trigonal Ge3C(11-20) slab in No. 156, 3.6 Å film; DFT-PBE; average DOS within approximately ±0.2 eV of the Fermi level: 0.154 states/eV per atom